Calculated properties

r²SCAN+rVV10 with HSE06 band edges predicts that ZnSe (110) covered by As2Te3 (201) has a VBO (As2Te3 relative to ZnSe) of 0.85 eV and a CBO (As2Te3 relative to ZnSe) of -0.83 eV.
r²SCAN with HSE06 band edges predicts that Gd3Si5 on SiGe(001) (remark: 4f levels left out) has an n-type barrier height of 0.36 eV and a p-type barrier height of 0.67 eV.
r²SCAN+rVV10 gives InGaSb2 (100) [zincblende (110)]/CdZnTe2 (100) [zincblende (110)] a work of separation W_sep of 0.98 J m-2, a shortest interatomic distance across the interface of 2.61 Å and an interface dipole of -0.06 eV.
r²SCAN+rVV10 predicts that Hf3Si2 (100)/Sc2Se3 (001) (remark: this method failed a lab check: work of separation) has an ideal work of separation of 1.53 J m-2.
r2SCAN meta-GGA predicts that the crystalline Hf3NbN4–a-ZrO2 interface, with 4.5 O/nm² at the interface (remark: a learned potential made the glass; this method failed its lab check) has an effective metal work function of 4.118 eV.
r²SCAN+rVV10 gives InAs (110)/AgAlO2 (10-10) an ideal work of separation of 0.82 J m-2, a shortest interatomic distance across the interface of 2.08 Å and an interface dipole of 0.18 eV.
r2SCAN meta-GGA predicts that the VNi3/H-terminated diamond (001) metal-semiconductor junction has an interfacial energy γ of 2.45 J m-2.
r²SCAN+rVV10 gives cubic GaN (110)/BaHI (001) an ideal work of separation of 0.62 J m-2, a shortest interatomic distance across the interface of 2.78 Å and an interface dipole of 0.48 eV.
r²SCAN+rVV10 with HSE06 band edges gives BaMgF4 (010) covered by Li2Te (111) a VBO (Li2Te relative to BaMgF4) of 5.97 eV and a CBO (Li2Te relative to BaMgF4) of -0.58 eV.
r2SCAN meta-GGA gives a-Ga0.6Al0.4O1.5 on a MoS2 monolayer substrate (remark: a learned potential made the glass; this method failed its lab check) a gate insulator density ρ_ins of 4.226 g/cm3 and a high-frequency dielectric constant of the insulator of 3.096.
r²SCAN+rVV10 predicts that Pm-3m Sr3SnO(111) on P-3m1 CaMg2Sb2(0001) has a shortest interatomic distance across the interface of 1.92 Å and an interface dipole of 0.60 eV.
r2SCAN meta-GGA predicts that Pt substituting for Co at the CoSi2(001)/Si(001) interface with a half monolayer of Co (0.84 x 10^14 cm^-2) (remark: the contact is strongly strained; an idealized interface; this method failed its lab check) has a segregation energy E_seg from the CoSi2 interior of -0.18 eV.
r²SCAN with HSE06 band edges gives LaC2 on InAlAs2(001) (remark: this method failed its lab check) an n-type barrier height of -0.19 eV and a p-type barrier height of 1.55 eV.
r²SCAN+rVV10 gives TiSb2 (101)/BaZnO2 (10-10) a shortest interatomic distance across the interface of 1.77 Å and an interface dipole of 0.68 eV.
r²SCAN+rVV10 with HSE06 band edges predicts that h-BN monolayer on a Co (10-10) electrode has an n-type barrier height of 2.604 eV and a p-type barrier height of 3.017 eV.
r²SCAN with HSE06 band edges predicts that the HfGe/SiGe (110) metal-semiconductor junction has an n-type barrier height of 0.75 eV and a p-type barrier height of 0.28 eV.
r2SCAN meta-GGA predicts that the TiC/ZnO (0001) metal-semiconductor junction has an interfacial energy γ of -4.14 J m-2.
r2SCAN meta-GGA gives the TaRu/GaAs (110) metal-semiconductor junction an interfacial energy γ of 0.66 J m-2.
r²SCAN+rVV10 gives PtIn2 (110)/YPo (100) an ideal work of separation of 1.32 J m-2, a shortest interatomic distance across the interface of 2.72 Å and a contact potential difference Φ(PtIn2) − Φ(YPo) of 1.14 eV.
r²SCAN+rVV10 predicts that ThTe (110)/Ga2AsP (100) [zincblende (110)] (remark: this method failed a lab check: work of separation) has an ideal work of separation of 1.84 J m-2.
r²SCAN+rVV10 with HSE06 band edges gives F-43m GaP(100) on P212121 As2O5(100) a VBO (GaP relative to As2O5) of 3.83 eV and a CBO (GaP relative to As2O5) of 2.26 eV.
r²SCAN+rVV10 with HSE06 band edges predicts that Cu6Sn5 (100) on top of InGaP2 (100) [zincblende (110)] (remark: this method failed a lab check: a barrier's change between two metals on one substrate) has an n-type barrier height of 0.97 eV and a p-type barrier height of 0.81 eV.
r²SCAN+rVV10 predicts that hexagonal La (0001)/AgAlTe2 (101) has a shortest interatomic distance across the interface of 2.99 Å and an interface dipole of -0.79 eV.
r²SCAN+rVV10 predicts that Nb2GaC (0001)/SrMg2As2 (10-11) has a shortest interatomic distance across the interface of 2.58 Å and an interface dipole of 2.32 eV.
r²SCAN+rVV10 predicts that TiN (001) on fluorite-structured CaF2 (111) (remark: this method failed a lab check: a work of adhesion's change between two substrates) has an ideal work of separation of 0.46 J m-2, a work of adhesion W_ad (at most 2γ_metal) of 0.46 J m-2 and a wetting angle of 138 deg.
r²SCAN with HSE06 band edges gives the Zr2Ni/GaN (000-1) metal-semiconductor junction (remark: this method failed its lab check) an n-type barrier height of 0.02 eV and a p-type barrier height of 3.13 eV.
r²SCAN+rVV10 predicts that Pnnm FeP2(010) on Pnma Cd2GeAs4(100) has an ideal work of separation of 1.16 J m-2, a shortest interatomic distance across the interface of 2.36 Å and an interface dipole of 0.40 eV.
r²SCAN+rVV10 with HSE06 band edges gives V2Se9 (110) covered by InN (11-20) a VBO (InN relative to V2Se9) of -0.39 eV and a CBO (InN relative to V2Se9) of -1.24 eV.
r²SCAN+rVV10 with HSE06 band edges gives Na3P (0001) covered by hexagonal CdSe (10-10) a VBO (CdSe relative to Na3P) of -0.84 eV and a CBO (CdSe relative to Na3P) of -0.54 eV.
r²SCAN+rVV10 predicts that Mo2GaC (0001)/4H SiC (0001)A has a shortest interatomic distance across the interface of 2.26 Å and an interface dipole of 1.19 eV.
r²SCAN+rVV10 gives LaMg (110)/rhombohedral LaAlO3 (10-14) a shortest interatomic distance across the interface of 2.09 Å and an interface dipole of 0.09 eV.
r²SCAN+rVV10 predicts that Mo (110) on SiC (110) (zinc blende type) (remark: this method failed its lab check) has an ideal work of separation of 4.17 J m-2, a work of adhesion W_ad (at most 2γ_metal) of 4.17 J m-2 and a wetting angle of 76 deg.